Computed values

Crystal  Case  Method  Remark  Interatomic distance from the attacked Ca center to the leaving-group O [Å]  d(Ca–H) between the attacked atom and the attacking atom from the molecule [Å]  Distance d(H–H) between the molecule's attacking atom and the atom being transferred [Å]  Leaving O–transferred H separation [Å]
amorphous CaMgSi2O6  reaction Ca-O + H2 → Ca-H + H-O of one molecule with one Ca-O bond, at one 2.24 Å bond picked for a low transition state, with the attacked Ca bonded to 5 O, and the leaving O to 1 Si, 1 Mg and 1 Ca at angles of 99° and 107° to the bond, with the molecule beside it, before it reacts  r²SCAN+rVV10  a learned potential made the glass; other bonds change too  2.27  5.88  0.76  3.69